Computed values

Compound & Space group & Functional & Rigidity modulus [GPa] & Young modulus [GPa] \\
\hline
BiNiO4 & No. 109 & DFT-r2SCAN & 52 & 140 \\